e + ZrCl3(NCO) → NCO + ZrCl3+ + 2e (dissociative ionization, gas phase) was studied in r2SCAN-D4//ωB97X-D3(BJ) (remark: not checked against measurements), where its thermochemical threshold at 0 K equals 12.74 eV.
the gas-phase ion-pair formation e⁻ + Ca(O2CH) → Ca⁺ + O2CH⁻ + e⁻ was studied in PBE0-D3(BJ)//ωB97X-D3(BJ) (remark: not checked against measurements), where its thermochemical threshold at 0 K equals 7.35 eV.
Within PBE0-D3(BJ)//ωB97X-D3(BJ), the gas-phase dissociative ionization e⁻ + ZnFBr → ZnBr + F⁺ + 2 e⁻ (remark: not checked against measurements) is found to have a thermochemical threshold at 0 K of 22.38 eV.
gas-phase negative ion formation via e⁻ + NClBr2 → NClBr + Br⁻ was studied in r2SCAN-D4//ωB97X-D3(BJ) (remark: not checked against measurements), where its thermochemical threshold at 0 K equals -2.37 eV.
the gas-phase dissociative ionization e⁻ + Ru(CO)2(CNMe) → Ru(CO)2 + CNMe⁺ + 2 e⁻ (CNMe: methyl isocyanide) was studied in r2SCAN-D4//ωB97X-D3(BJ) (remark: not checked against measurements), where its thermochemical threshold at 0 K equals 13.08 eV.
the reaction GeHBr3(g) + e⁻ → GeHBr2⁺(g) + Br⁻(g) + e⁻ was studied in r2SCAN-D4//ωB97X-D3(BJ) (remark: not checked against measurements), where its thermochemical threshold at 0 K equals 7.93 eV.
the gas-phase ion-pair formation e⁻ + CoCp(CO)(NH3) → Co(CO)(NH3)⁺ + Cp⁻ + e⁻ was studied in B2GP-PLYP-D3(BJ)//ωB97X-D3(BJ) (remark: not checked against measurements; a ground state's spin is unsure; spin-contaminated), where its thermochemical threshold at 0 K equals 6.21 eV.
Within B2GP-PLYP-D3(BJ)//ωB97X-D3(BJ), the gas-phase dipolar dissociation e⁻ + InOCl → InO⁺ (ion–neutral complex) + Cl⁻ + e⁻ (remark: not checked against measurements) is found to have a thermochemical threshold at 0 K of 8.59 eV.
Within PBE0-D3(BJ)//ωB97X-D3(BJ), the gas-phase dissociative ionization e⁻ + HfCl3(NHMe) → HfCl3 + NHMe⁺ (rearranged) + 2 e⁻ (remark: not checked against measurements) is found to have a thermochemical threshold at 0 K of 10.40 eV.
dissociative electron ionisation of an isolated CoOCl2 molecule giving neutral CoOCl, Cl⁺ and 2 outgoing electrons was studied in ωB97M-V//ωB97X-D3(BJ) (remark: not checked against measurements; the double hybrid and the other functionals disagree), where its thermochemical threshold at 0 K equals 14.58 eV.
Within CCSD(T)//ωB97X-D3(BJ), dissociative electron ionisation of an isolated TeO2Cl2 molecule giving neutral TeOCl2, O⁺ and 2 outgoing electrons (remark: not checked against measurements) is found to have a thermochemical threshold at 0 K of 15.63 eV.
the gas-phase dissociative electron attachment e⁻ + ZrCp2Cl2 → ZrCpCl2⁻ + Cp was studied in B2GP-PLYP-D3(BJ)//ωB97X-D3(BJ) (remark: not checked against measurements; a ground state's spin is unsure), where its thermochemical threshold at 0 K equals 3.13 eV.